DFT results

polar orthorhombic hafnium(IV) oxide [Pca21], Lu_Hf, net spin 2 μB at charge +1 and 1 μB at charge 0; HISS (remark: the same atoms are lower as another defect; such values missed their lab check); emission width at 0 K (electron capture at charge +1) 0.55 eV
the aqueous equilibrium [BaCl(H2O)7]⁺ + H2O ⇌ [BaCl(OH)(H2O)7] + H⁺; r²SCAN-D4/SMD//B3LYP-D4 with no outer waters and a literature proton hydration energy (remark: the same calculation in ωB97M-V/SMD missed its lab check; the method's mean absolute error on like measurements is 4.0 log units); pKa at 25 °C 15.1
amorphous InGaZnO4, O atom (bonded to 1 In and 2 Ga; 3.82 Å from the defect) at interstitial H (charge +1; as a hydroxyl; nearest metals Ga at 2.4 Å, Ga at 2.7 Å, Zn at 2.7 Å, Ga at 2.8 Å and Ga at 3.2 Å); r2SCAN meta-GGA (remark: not checked against measurements; a learned potential made the glass; includes a lasting rearrangement of the glass; without the cell's charged background, about 0.2 eV higher per unit of positive charge; with the core hole its sign may differ); initial-state O 1s binding-energy shift (relative to its element's mean in the defect-free film) 0.46 eV; initial-state O 1s binding-energy shift (relative to the same atom without the defect) -0.05 eV
alpha-quartz silicon(IV) oxide [P3221], Na_i-C_O associate, charge -1, atom: O with 1 Si at 1.55 Å and 1 Na at 2.17 Å, 1.8 Å from the defect; PBEsol ΔSCF on r²SCAN geometries (remark: such values missed their lab check); core-level O 1s binding-energy shift (relative to the perfect crystal) -4.19 eV
amorphous In-Ga oxide (In:Ga = 1:5), O atom (of those within 4 Å) whose 1s level changes most at an O vacancy (charge +2); r²SCAN ΔSCF (remark: not checked against measurements; a learned potential made the glass; some sites aren't minima in HSE06; some sites include a lasting rearrangement of the glass); scatter (1σ) of the core-level O 1s binding-energy shift (over 8 sites) 0.70 eV
gas-phase dissociative electron attachment e⁻ + Cu(OiPr) → Cu + OiPr⁻; CCSD(T)//ωB97X-D3(BJ) (remark: not checked against measurements); thermochemical threshold energy at 0 K 1.07 eV
c-diindium trioxide, Rh_In, in its lowest form at each charge; DD-r²SCAN (remark: the supercell may bias an open shell's anisotropy; not checked against measurements); lowest principal value of the elastic dipole (positive if it expands the crystal) (charge +1, Fermi level at the valence band top) -8.6 eV; middle principal value of the elastic dipole (positive if it expands the crystal) (charge +1, Fermi level at the valence band top) -7.4 eV; highest principal value of the elastic dipole (positive if it expands the crystal) (charge +1, Fermi level at the valence band top) -6.2 eV
gas-phase dissociation Cu(OMe) → Cu + OCH3; r²SCAN-D4//ωB97X-D3(BJ) (remark: not checked against measurements); bond dissociation energy at 0 K 2.45 eV